{"formula": "AgUNbO6", "sg": "P-31c", "xc": "r2SCAN", "ΔH_f [eV/atom]": -2.5}
{"formula": "TlPaWO₆", "sg": "Imma", "xc": "r2SCAN", "electron effective mass along the a axis [m_e]": 0.67, "m_e*[001] [m_e]": 0.96, "electron effective mass along [010] [m_e]": 1.8}
{"formula": "TlCu₃Te₃", "sg": "R3̄", "xc": "r2SCAN+rVV10", "D(E_F) [per eV per atom]": 0.63}
{"formula": "Cr₂RhN", "sg": "R3m", "xc": "r2SCAN", "average Bader charge of Cr [e]": 1.11, "average Bader charge of Rh [e]": -0.69, "average Bader charge of N [e]": -1.54}